Computed values

## hydroxylated α-cristobalite SiO2(101) with 4.9 single silanols per nm², reaction O-SbBr2* + H2O → O-SbBr(OH)* + HBr (co-reactant's ligand exchange; following O-H* + SbBr3 → O-SbBr2* + HBr; the grafted Sb is bonded to one O of the surface), A = 1.63 nm² per surface cell
rev-vdW-DF2//r2SCAN+rVV10 results
remark: r2SCAN+rVV10 missed its lab check on barriers; a barrierless path may exist; a lower path may exist
activation barrier relative to the adsorbed state: 0.86 eV
TS energy vs. separated reactants: 0.20 eV
Eb,rev referenced to the adsorbed products: 0.00 eV
overall activation energy, largest rise from any state to a later one, with desorption included: 1.20 eV